Computed values

alpha-quartz silica [P3221], interstitial Cu atom, charge +2, spin 1/2, about C1 symmetry, nucleus: O with 2 Si at 1.65 to 1.67 Å and 1 Cu at 2.26 Å, 2.26 Å from the atom with the most spin; DFT-HSE06; ¹⁷O principal hyperfine coupling constant (smallest in magnitude): -12.7 MHz; intermediate-magnitude principal value of the ¹⁷O hyperfine tensor: -12.7 MHz; principal component of A(¹⁷O) with the largest absolute value: -32.4 MHz; core contribution to the ¹⁷O Fermi contact term: 4.71 MHz
H interstitial in low-density amorphous InGaZnO4 (5.24 g/cm³), 168-atom cell, configuration 5; HISS (remark: a learned potential made the glass; the activation energy is too high, to judge by measurements); migration energy for long-range transport measured from the global-minimum site, charge state +1: 1.45 eV
Ti at the Σ9 (114)[1-10] symmetric tilt grain boundary in bcc Mo, 1.19 solute atoms per nm²; DFT-PBEsol (remark: the same calculation in r2SCAN missed its lab check); most negative segregation energy among the sites, from the most stable site in bulk Mo (negative = attractive): -0.20 eV
titanium nitride [Fm-3m], interstitial Fe (Fe_i) diffusion; DFT-r2SCAN; QTAIM charge of Fe in the ground-state configuration: 0.40 e; Fe magnetic moment in the lowest-energy configuration: 0.0 μB; relaxation volume Ω_rel of the lowest-energy state: 15.6 Å³; nearest iron-nitrogen separation in the lowest-energy state: 1.92 Å; nearest iron-titanium separation in the lowest-energy state: 2.13 Å
substrate-free ZrO2 film with a thickness of 8 cation layers, cut parallel to the (101) plane of the polar Pca21 crystal, polar c axis, +1.5% in-plane biaxial strain, 1 OH⁻ on the P+ face and 1 H⁺ on the P− face per 38 Å²; r²SCAN+rVV10 (remark: not checked against measurements; sensitive to the arrangement of H); vacuum level (VL) offset of the +P face with respect to the −P face: 1.44 eV; IP − IP_bare (each from the bulk valence band edge and averaged over both faces): 0.20 eV
clean Ru(0001) surface, MoO2Cl2 adsorbed, 1.01 nm² of surface per supercell; r²SCAN+rVV10 (remark: the adsorbed molecule has a nearly broken bond); minimum interatomic distance between Mo of the adsorbed molecule and Ru of the substrate surface: 2.47 Å; minimum interatomic distance between O of the adsorbed molecule and Ru of the substrate surface: 2.05 Å; minimum interatomic distance between Cl of the adsorbed molecule and Ru of the substrate surface: 2.52 Å; relative lengthening of the molecule's most elongated Mo-Cl bond upon adsorption: 22 %; Bader charge of the adsorbate: -1.21 e
ferroelectric orthorhombic hafnia, As dopant on an O site, substitutional site 4a, first coordination shell 3 × Hf and 1 × O, average site-to-neighbour distance 2.21 Å; r²SCAN with HSE06 band edges (remark: a further charge may be stable; this method missed its lab check); most positive stable charge: 5 e; lower limit of the stable charge states: -1 e
H-covered Si(111) (one H on each first-layer Si) after incorporating 2.6 HCl units per nm² of surface, recoil ejection of H from the surface, PKA: H with 1 H–Si bond to the surface, depth from topmost atom: 0.70 Å, direction: outward normal, cell: 1.15 nm², temperature: 0 K; DFT-r2SCAN (remark: this method missed its lab check on differences between elements' cohesive energies); neutral H removal energy at frozen geometry: 3.61 eV